Simulation summary

K<sub>3</sub>LiCe<sub>2</sub>S<sub>6</sub> [C2/m]
functional: r²SCAN+rVV10
closest Ce–S contact distance: 2.73 angstrom
closest Li–S contact distance: 2.82 angstrom
closest K–S contact distance: 3.13 angstrom

KThP<sub>3</sub>O<sub>10</sub> [P2<sub>1</sub>2<sub>1</sub>2<sub>1</sub>]
functional: r²SCAN
closest P–O contact distance: 1.50 angstrom
closest Th–O contact distance: 2.36 angstrom
closest K–O contact distance: 2.82 angstrom

BaRh<sub>2</sub>Sn [Pmmn]
functional: r²SCAN
closest Rh–Sn contact distance: 2.65 angstrom
closest Ba–Rh contact distance: 3.31 angstrom

ScB4 [P4/mbm]
functional: r²SCAN
B–B nearest-neighbor distance: 1.58 angstrom
closest Sc–B contact distance: 2.66 angstrom

Y<sub>6</sub>GeS<sub>4</sub> [Cmcm]
functional: r²SCAN
closest Y–S contact distance: 2.69 angstrom
closest Y–Ge contact distance: 2.89 angstrom

MgPd<sub>2</sub>Ga<sub>2</sub> [P4/mbm]
functional: r²SCAN
closest Pd–Ga contact distance: 2.54 angstrom
closest Mg–Ga contact distance: 2.84 angstrom

SrPbCdO<sub>2</sub>Br<sub>2</sub> [Cm]
functional: r²SCAN
closest Cd–O contact distance: 2.09 angstrom
closest Pb–O contact distance: 2.27 angstrom
closest Sr–O contact distance: 2.43 angstrom
closest Cd–Br contact distance: 2.95 angstrom

RbLaGe(CN2)4 [I-4]
functional: r²SCAN
closest C–N contact distance: 1.18 angstrom
closest Ge–N contact distance: 1.83 angstrom
closest La–N contact distance: 2.54 angstrom
closest Rb–N contact distance: 3.28 angstrom

KAlVF<sub>6</sub> [Imma]
functional: r²SCAN+U
closest Al–F contact distance: 1.79 angstrom
closest V–F contact distance: 2.06 angstrom
closest K–F contact distance: 2.72 angstrom

NH<sub>4</sub>NaNi<sub>3</sub>(P<sub>2</sub>O<sub>7</sub>)<sub>2</sub>·2H<sub>2</sub>O [C2/c]
functional: r²SCAN+U
closest O–H contact distance: 0.98 angstrom
closest N–H contact distance: 1.02 angstrom
closest P–O contact distance: 1.51 angstrom
closest Ni–O contact distance: 2.04 angstrom
closest Na–O contact distance: 2.22 angstrom

H5 K2 Rb1 Zn1 [I4/mcm]
functional: r²SCAN
closest Zn–H contact distance: 1.65 angstrom
closest K–H contact distance: 2.77 angstrom
closest Rb–H contact distance: 2.84 angstrom

Hf<sub>3</sub>PtAl<sub>3</sub>Ge<sub>2</sub> [P-62m]
functional: r²SCAN
closest Pt–Al contact distance: 2.55 angstrom
closest Al–Ge contact distance: 2.62 angstrom
closest Hf–Pt contact distance: 2.74 angstrom

Pt2 Sn1 Tb1 [P6_3/mmc]
functional: r²SCAN
closest Pt–Sn contact distance: 2.74 angstrom
closest Tb–Pt contact distance: 3.00 angstrom

Ti2Cu4Zn3 [P-3m1]
functional: r²SCAN
Cu–Cu nearest-neighbor distance: 2.44 angstrom
closest Cu–Zn contact distance: 2.51 angstrom
closest Ti–Cu contact distance: 2.52 angstrom

InIrF<sub>6</sub> [C2/m]
functional: r²SCAN+rVV10
closest Ir–F contact distance: 2.00 angstrom
closest In–F contact distance: 2.06 angstrom

RbNaNpCl6 [P-31c]
functional: r²SCAN+rVV10
closest Np–Cl contact distance: 2.61 angstrom
closest Na–Cl contact distance: 2.77 angstrom
closest Rb–Cl contact distance: 3.23 angstrom